Calculated properties

Compound & Space group & Case & Functional & Remark & Result \\
\hline
gallium arsenide & F$\bar{4}$3m & ordered alloy with manganese at a site fraction x = 1/8 on the gallium sublattice, Ga$_7$MnAs$_8$ (F$\bar{4}$3m), uncharged cell, pure shear stress on (111) along [11$\bar{2}$], other stresses zero & RPBE & - & true shear stress (at 21% shear strain) 3.82 GPa; true shear stress (at 24.5% shear strain) 4.18 GPa; true shear stress (at 28% shear strain) 4.42 GPa; true shear stress (at 31.5% shear strain) 4.56 GPa; true shear stress (at 35% shear strain) 4.54 GPa; true shear stress (at 38.5% shear strain) 3.89 GPa \\
niobium nitride & Fm$\bar{3}$m & under (111)[1$\bar{1}$0] shear, all other stress components relaxed & r2SCAN & in r2SCAN the structure is unstable, or nearly so, even before it's strained & true shear stress (at 1.4% shear strain) 1.88 GPa; true shear stress (at 3.5% shear strain) 5.03 GPa; true shear stress (at 7% shear strain) 9.83 GPa; true shear stress (at 8.8% shear strain) 11.7 GPa; true shear stress (at 9.6% shear strain) 12.1 GPa; true shear stress (at 10.5% shear strain) 11.7 GPa \\
Cu6 Sn5 & C2/c & η′-phase structure, axes b < c < a, β = 98°, in shear on (100) along [010], other stresses relaxed & RPBE & - & true shear stress (at 19.2% shear strain) 4.48 GPa; true shear stress (at 21% shear strain) 4.44 GPa; true shear stress (at 24.5% shear strain) 3.46 GPa \\
platinum dialuminide & Fm$\bar{3}$m & fluorite, sheared on the (001) plane in the [100] direction, all other stresses relaxed to zero & PBEsol & past the first instability in r2SCAN & true shear stress (at 8.8% shear strain) 3.02 GPa \\
nickel & Fm$\bar{3}$m & under (111)[$\bar{1}$$\bar{1}$2] shear, all other stress components relaxed & r2SCAN & - & true shear stress (at 1.4% shear strain) 1.27 GPa; true shear stress (at 3.5% shear strain) 3.24 GPa; true shear stress (at 7% shear strain) 6.82 GPa; true shear stress (at 10.5% shear strain) 10.3 GPa; true shear stress (at 14% shear strain) 13.5 GPa \\
TiO2 & P42/mnm & rutile-type structure, in shear on (001) along [010], other stresses relaxed & RPBE & past the first instability in r2SCAN & true shear stress (at 3.5% shear strain) 3.87 GPa; true shear stress (at 7% shear strain) 7.71 GPa; true shear stress (at 10.5% shear strain) 11.5 GPa; true shear stress (at 14% shear strain) 15.3 GPa; true shear stress (at 17.5% shear strain) 18.8 GPa; true shear stress (at 21% shear strain) 22.3 GPa \\
cobalt monosilicide & P2$_1$3 & B20 structure, (001)[100] shear, other stresses relaxed & PBEsol & - & true shear stress (at 1.4% shear strain) 1.82 GPa; true shear stress (at 3.5% shear strain) 4.53 GPa; true shear stress (at 7% shear strain) 8.85 GPa; true shear stress (at 10.5% shear strain) 12.8 GPa; true shear stress (at 14% shear strain) 16.0 GPa; true shear stress (at 17.5% shear strain) 17.8 GPa \\
palladium silicide & P$\bar{6}$2m & Fe$_2$P prototype, fully relaxed shear in the (11$\bar{2}$0)[0001] slip system & r2SCAN & - & true shear stress (at 1.4% shear strain) 1.45 GPa; true shear stress (at 3.5% shear strain) 3.58 GPa; true shear stress (at 7% shear strain) 6.95 GPa; true shear stress (at 8.8% shear strain) 8.36 GPa; true shear stress (at 10.5% shear strain) 9.50 GPa; true shear stress (at 12.2% shear strain) 10.6 GPa \\
boron arsenide & F$\bar{4}$3m & relaxed (111)[11$\bar{2}$] shear, constant hydrostatic P = 8 GPa, stress and strain measured from the pressurized state & r2SCAN & - & true shear stress (at 1.4% shear strain) 1.80 GPa; true shear stress (at 3.5% shear strain) 4.37 GPa; true shear stress (at 7% shear strain) 8.30 GPa; true shear stress (at 10.5% shear strain) 11.7 GPa; true shear stress (at 14% shear strain) 14.3 GPa; true shear stress (at 17.5% shear strain) 16.2 GPa \\
indium arsenide & F$\bar{4}$3m & relaxed (111)[11$\bar{2}$] shear, constant hydrostatic P = 8 GPa, stress and strain measured from the pressurized state & RPBE & - & true shear stress (at 21% shear strain) 2.08 GPa; true shear stress (at 24.5% shear strain) 2.11 GPa; true shear stress (at 28% shear strain) 2.10 GPa; true shear stress (at 31.5% shear strain) 1.94 GPa \\
Ga2O3 & R-3c & corundum-type structure, in shear on (0001) along [2-1-10], other stresses relaxed & RPBE & - & true shear stress (at 14% shear strain) 5.97 GPa; true shear stress (at 14.4% shear strain) 5.45 GPa; true shear stress (at 14.9% shear strain) 0.51 GPa; true shear stress (at 15.8% shear strain) -0.70 GPa; true shear stress (at 17.5% shear strain) -1.63 GPa \\
vanadium nitride & Fm$\bar{3}$m & under (111)[11$\bar{2}$] shear, all other stress components relaxed & r2SCAN & in r2SCAN the structure is unstable, or nearly so, even before it's strained & true shear stress (at 1.4% shear strain) 2.75 GPa; true shear stress (at 3.5% shear strain) 6.74 GPa; true shear stress (at 7% shear strain) 12.7 GPa; true shear stress (at 10.5% shear strain) 16.0 GPa; true shear stress (at 14% shear strain) 18.4 GPa; true shear stress (at 17.5% shear strain) 22.6 GPa \\
TiAl3 & I4/mmm & D022 structure, in shear on (001) along [010], other stresses relaxed & PBEsol & - & true shear stress (at 21% shear strain) 15.5 GPa; true shear stress (at 22.8% shear strain) 15.8 GPa; true shear stress (at 23.6% shear strain) 15.5 GPa \\
dimolybdenum carbide & Pbcn & ζ-Fe$_2$N-type, a shortest and b longest, slip plane (010), shear direction [100], other stresses zero & PBEsol & - & true shear stress (at 1.4% shear strain) 2.78 GPa; true shear stress (at 3.5% shear strain) 6.89 GPa; true shear stress (at 7% shear strain) 13.4 GPa; true shear stress (at 10.5% shear strain) 19.0 GPa; true shear stress (at 14% shear strain) 23.5 GPa \\
NiAl & Pm-3m & in shear on (110) along [1-10], other stresses relaxed & r2SCAN & - & true shear stress (at 1.4% shear strain) 0.59 GPa; true shear stress (at 3.5% shear strain) 1.42 GPa; true shear stress (at 7% shear strain) 2.69 GPa; true shear stress (at 10.5% shear strain) 3.87 GPa; true shear stress (at 14% shear strain) 4.84 GPa; true shear stress (at 17.5% shear strain) 5.67 GPa \\
germanium & Fd$\bar{3}$m & ordered alloy with oxygen at a site fraction x = 1/16 on the germanium sublattice, charge-neutral Ge$_{15}$O supercell, space group Imm2, sheared along [11$\bar{2}$] on the (111) plane, all other stresses zero & PBEsol & the cell distorts with no load, and only one orientation of that was followed & true shear stress (at 1.4% shear strain) 0.42 GPa; true shear stress (at 3.5% shear strain) 1.02 GPa; true shear stress (at 7% shear strain) 1.88 GPa; true shear stress (at 10.5% shear strain) 2.57 GPa; true shear stress (at 14% shear strain) 3.07 GPa; true shear stress (at 17.5% shear strain) 3.38 GPa \\
rhodium silicide & P2$_1$3 & B20 structure, (001)[010] shear, other stresses relaxed & RPBE & - & true shear stress (at 15.8% shear strain) 9.87 GPa; true shear stress (at 16.6% shear strain) 9.69 GPa; true shear stress (at 17.5% shear strain) 9.25 GPa \\
cobalt & P6$_3$/mmc & relaxed (0001)[1$\bar{1}$00] shear, constant hydrostatic P = 8 GPa, stress and strain measured from the pressurized state & RPBE & - & true shear stress (at 1.4% shear strain) 1.45 GPa; true shear stress (at 3.5% shear strain) 3.53 GPa; true shear stress (at 5.2% shear strain) 5.06 GPa; true shear stress (at 6.1% shear strain) 5.67 GPa; true shear stress (at 7% shear strain) 6.16 GPa; true shear stress (at 8.6% shear strain) 6.52 GPa \\
cobalt aluminide & Pm$\bar{3}$m & under (112)[$\bar{1}$$\bar{1}$1] shear, all other stress components relaxed & PBEsol & - & true shear stress (at 21% shear strain) 10.7 GPa; true shear stress (at 24.5% shear strain) 11.2 GPa; true shear stress (at 28% shear strain) 11.8 GPa; true shear stress (at 31.5% shear strain) 12.4 GPa; true shear stress (at 35% shear strain) 12.5 GPa; true shear stress (at 38.5% shear strain) 12.5 GPa \\
Ni3 Sn4 & C2/m & Ni3Sn4-type structure, axes b < c < a, β = 105°, in shear on (001) along [010], other stresses relaxed & r2SCAN & - & true shear stress (at 17% shear strain) 9.11 GPa; true shear stress (at 17.5% shear strain) 9.04 GPa; true shear stress (at 17.9% shear strain) 8.80 GPa; true shear stress (at 18.4% shear strain) 5.57 GPa; true shear stress (at 19.2% shear strain) 3.67 GPa; true shear stress (at 21% shear strain) 2.67 GPa \\
tantalum & Im$\bar{3}$m & under (123)[$\bar{1}$$\bar{1}$1] shear, all other stress components relaxed & PBEsol & past the first instability in r2SCAN & true shear stress (at 17.5% shear strain) 6.92 GPa; true shear stress (at 21% shear strain) 7.10 GPa; true shear stress (at 22.8% shear strain) 6.91 GPa; true shear stress (at 24.5% shear strain) 6.39 GPa \\
ZrN & Fm-3m & in shear on (111) along [-1-12], other stresses relaxed & r2SCAN & - & true shear stress (at 1.4% shear strain) 2.38 GPa; true shear stress (at 3.5% shear strain) 5.87 GPa; true shear stress (at 7% shear strain) 11.7 GPa; true shear stress (at 10.5% shear strain) 17.1 GPa; true shear stress (at 14% shear strain) 21.4 GPa; true shear stress (at 17.5% shear strain) 24.6 GPa \\
ruthenium & Fm$\bar{3}$m & under (111)[$\bar{1}$$\bar{1}$2] shear, all other stress components relaxed & r2SCAN & past the first instability in r2SCAN & true shear stress (at 10.5% shear strain) 17.5 GPa; true shear stress (at 14% shear strain) 23.1 GPa; true shear stress (at 17.5% shear strain) 27.9 GPa; true shear stress (at 21% shear strain) 31.3 GPa; true shear stress (at 24.5% shear strain) 32.7 GPa; true shear stress (at 26.2% shear strain) 32.4 GPa \\
BN & P63/mmc & layered hexagonal structure, in shear on (0001) along [2-1-10], other stresses relaxed & rev-vdW-DF2 & - & true shear stress (at 14% shear strain) 0.32 GPa \\